First-principles data

When Mg on Hf's site next to Zr on Hf's site in monoclinic HfO2 (space group P21/c) (charge -2) is calculated with r2SCAN meta-GGA (remark: such values missed their lab check), the initial-state O 1s binding-energy shift from the perfect crystal (one atom 0.7 Å from the defect's centre) is -0.89 eV, the initial-state O 1s binding-energy shift from the perfect crystal (one atom 2.3 Å from the defect's centre) is -0.87 eV, the initial-state O 1s binding-energy shift from the perfect crystal (one atom 2.4 Å from the defect's centre, the lower in value of 2 sorts there) is -0.94 eV, the initial-state O 1s binding-energy shift from the perfect crystal (one atom 2.4 Å from the defect's centre, the higher in value of 2 sorts there) is -0.35 eV, the initial-state O 1s binding-energy shift from the perfect crystal (mean over 2 atoms 2.9 Å from the defect's centre) is -0.32 eV and the initial-state O 1s binding-energy shift from the perfect crystal (one atom 3.0 Å from the defect's centre) is -0.36 eV.